DFT results

1. ZnSrPF (P4/nmm, no. 129), hydrogen interstitial (H<sub>i</sub>), defect formation energy minimized over growth conditions: r2SCAN with HSE06 band edges energy of formation for net charge +1 with the electron chemical potential at the VBM 0.70 eV, energy of formation for net charge -1 with the electron chemical potential at the VBM 3.63 eV
2. IrSiS (P2<sub>1</sub>/c, no. 14), fluorine substituting for sulfur (FS), defect formation energy minimized over growth conditions: r2SCAN with HSE06 band edges (remark: further charges may be stable) energy of formation for net charge +1 with the electron chemical potential at the VBM 1.39 eV, energy of formation for net charge 0 with the electron chemical potential at the VBM 2.77 eV, energy of formation for net charge -1 with the electron chemical potential at the VBM 4.38 eV
3. Bi<sub>2</sub>Sr<sub>2</sub>O<sub>7</sub> (Imma, no. 74), missing oxygen atom (VO), 8h position, fractional coordinates 0, 0.09, 0.27, at the chemical potentials of the compound's decomposition products: r2SCAN with HSE06 band edges energy of formation for net charge +2 with the electron chemical potential at the VBM -2.12 eV
4. yttrium indium oxide (P6<sub>3</sub>cm, no. 185), hydrogen interstitial (H<sub>i</sub>), defect formation energy minimized over growth conditions: r2SCAN with HSE06 band edges energy of formation for net charge +1 with the electron chemical potential at the VBM -1.74 eV, energy of formation for net charge -1 with the electron chemical potential at the VBM 4.85 eV
5. Ag<sub>5</sub>YSr<sub>2</sub>S<sub>6</sub> (C2/m, no. 12), zirconium substituting for yttrium (ZrY), defect formation energy minimized over growth conditions: r2SCAN with HSE06 band edges (remark: further charges may be stable) energy of formation for net charge +1 with the electron chemical potential at the VBM -0.37 eV, energy of formation for net charge 0 with the electron chemical potential at the VBM 1.19 eV, energy of formation for net charge -1 with the electron chemical potential at the VBM 3.88 eV
6. MoCaBa<sub>2</sub>O<sub>6</sub> (Fm-3m, no. 225), missing oxygen atom (VO), defect formation energy minimized over growth conditions: r2SCAN with HSE06 band edges (remark: further charges may be stable; The perfect crystal gains by a distortion that a defect or a carrier set off in another calculation, so it is probably unstable at 0 K, and these numbers are for the undistorted form) energy of formation for net charge +2 with the electron chemical potential at the VBM -5.53 eV, energy of formation for net charge +1 with the electron chemical potential at the VBM -2.90 eV
7. ordered In<sub>0.75</sub>Al<sub>0.25</sub>P (P-43m, no. 215), native phosphorus interstitial (P<sub>i</sub>), defect formation energy minimized over growth conditions: r2SCAN with HSE06 band edges energy of formation for net charge -1 with the electron chemical potential at the VBM 4.41 eV
8. Ag2InGaO4 (P-3m1), F on O's site, site 2d at 1/3 2/3 0.42, in equilibrium with the phases into which the crystal would decompose: r2SCAN with HSE06 band edges energy of formation for net charge +1 with the electron chemical potential at the VBM -0.24 eV, energy of formation for net charge 0 with the electron chemical potential at the VBM 1.46 eV